Crystal, Space group, Method, Result, expt.
hexagonal NbTa₂N₃, P6̄2m, DFT (r2SCAN), ρ_calc 12.09 g cm⁻³; cohesive energy per atom 7.44 eV per atom; D(EF) 0.102 per eV per atom, -
orthorhombic CdSr₃B₈S₁₆, P222, DFT (r2SCAN), ρ_calc 3.05 g cm⁻³; cohesive energy per atom 4.63 eV per atom, -
HgZn2BeTe4, I-42m, r²SCAN+rVV10, ρ_calc 6.32 g cm⁻³; cohesive energy per atom 2.65 eV per atom, -
zinc telluride, -, r²SCAN+rVV10, ρ_calc 5.67 g cm⁻³; formation energy ΔEcp relative to the most competing phases -365 meV per atom; cohesive energy per atom 2.61 eV per atom, "density 5.7 g/cm³ (zincblende), cohesive energy 109 kcal/mol"
trigonal Ru₄TiBa₆CsO₁₈, P3̄m1, r²SCAN+rVV10, ρ_calc 6.04 g cm⁻³; formation energy ΔEcp relative to the most competing phases 14 meV per atom; cohesive energy per atom 5.58 eV per atom; D(EF) 0.12 per eV per atom, -
orthorhombic Rh₂ThAc, Pmmn, DFT (r2SCAN), ρ_calc 11.23 g cm⁻³; cohesive energy per atom 5.93 eV per atom; D(EF) 0.577 per eV per atom, -
Ta2BS2, R-3m, DFT (PBEsol), ρ_calc 9.04 g cm⁻³; formation energy ΔEcp relative to the most competing phases 89 meV per atom; D(EF) 0.30 per eV per atom, -
monoclinic V₄Ga₃CuO₁₆, P2/m, r²SCAN+U, ρ_calc 4.44 g cm⁻³; formation energy ΔEcp relative to the most competing phases 17 meV per atom, -
monoclinic PtFeP₆, C2/m, BEEF-vdW, ρ_calc 5.76 g cm⁻³; formation energy ΔEcp relative to the most competing phases 3 meV per atom; D(EF) 0.02 per eV per atom, -
hexagonal VTa₃P₄, P6₃/mmc, DFT (r2SCAN), ρ_calc 9.62 g cm⁻³; formation energy ΔEcp relative to the most competing phases 13 meV per atom; cohesive energy per atom 6.25 eV per atom; D(EF) 0.14 per eV per atom, -
W16Mo15Sb, Immm, DFT (r2SCAN), ρ_calc 14.70 g cm⁻³; formation energy ΔEcp relative to the most competing phases 47 meV per atom; cohesive energy per atom 6.66 eV per atom; D(EF) 0.40 per eV per atom, -
orthorhombic SnBe₂SiP₄, Pmn2₁, r²SCAN+rVV10, ρ_calc 3.31 g cm⁻³; formation energy ΔEcp relative to the most competing phases 13 meV per atom; cohesive energy per atom 4.14 eV per atom, -
tetragonal PtPdSe₂, P4₂/mmc, DFT (r2SCAN), ρ_calc 8.76 g cm⁻³; cohesive energy per atom 4.08 eV per atom; D(EF) 0.10 per eV per atom, -
orthorhombic BaCH₄, Pnma, DFT (r2SCAN), ρ_calc 3.44 g cm⁻³; formation energy ΔEcp relative to the most competing phases 102 meV per atom; cohesive energy per atom 3.49 eV per atom, -
BaSrZnTeO6, P4/nmm, r²SCAN+rVV10, ρ_calc 6.62 g cm⁻³; formation energy ΔEcp relative to the most competing phases 5 meV per atom; cohesive energy per atom 4.84 eV per atom, -
hexagonal SnTa₂ZrC₂, P6̄m2, DFT (r2SCAN), ρ_calc 10.84 g cm⁻³; formation energy ΔEcp relative to the most competing phases 41 meV per atom; cohesive energy per atom 7.35 eV per atom; D(EF) 0.38 per eV per atom, -
monoclinic ReMoON₃H₂, Pm, r²SCAN+rVV10, ρ_calc 7.77 g cm⁻³; formation energy ΔEcp relative to the most competing phases -38 meV per atom; cohesive energy per atom 5.19 eV per atom, -
orthorhombic Sn₅BiSe₆, Amm2, rev-vdW-DF2, ρ_calc 6.54 g cm⁻³; formation energy ΔEcp relative to the most competing phases 40 meV per atom; D(EF) 0.29 per eV per atom, -
tetragonal Ir₂Na₂O₇, I4₁md, DFT (r2SCAN), ρ_calc 6.91 g cm⁻³; formation energy ΔEcp relative to the most competing phases 132 meV per atom; cohesive energy per atom 4.25 eV per atom; D(EF) 0.50 per eV per atom, -
orthorhombic tantalum oxyphosphate, Pnma, DFT (r2SCAN), ρ_calc 4.76 g cm⁻³; formation energy ΔEcp relative to the most competing phases -177 meV per atom, -
B2 NiGa, Pm-3m, revTPSS, ρ_calc 9.04 g cm⁻³; D(EF) 0.41 per eV per atom, -
rhombohedral Sn₁₃BiPTe₁₃, R3, HSEsol, ρ_calc 6.64 g cm⁻³; formation energy ΔEcp relative to the most competing phases 20 meV per atom, -
tetragonal YSi₃, I4/mmm, DFT (r2SCAN), ρ_calc 4.07 g cm⁻³; formation energy ΔEcp relative to the most competing phases 163 meV per atom; D(EF) 0.34 per eV per atom, -
monoclinic Al₃Nd₇LiNaO₁₆, Cm, DFT (r2SCAN), ρ_calc 6.75 g cm⁻³; formation energy ΔEcp relative to the most competing phases 29 meV per atom, -